Computed values

When an N atom (in Cl4H2NSi2; bonded to 2 H and Si; accepting an H bond from O, donating an H bond to O) of the adsorbed product of the step O-Si(SiCl3)Cl2* + NH3 → O-Si(SiCl3)Cl(NH2)* + HCl (earlier: Si2Cl6 binds at O-H and loses Cl as HCl; SiCl3 = trichlorosilyl) on α-cristobalite SiO2(101) with 4.9 single silanols per nm² (coverage 0.61 per nm²) is calculated with r2SCAN ΔSCF on r2SCAN+rVV10 geometries (remark: not checked against measurements; the product may have lower forms), the core-level N 1s binding-energy shift (relative to N bonded to 3 H in gaseous NH3) is -0.60 eV, the initial-state part of the N 1s shift (relative to N bonded to 3 H in gaseous NH3) is 1.38 eV and the final-state (screening) part of the N 1s shift (relative to N bonded to 3 H in gaseous NH3) is -1.98 eV.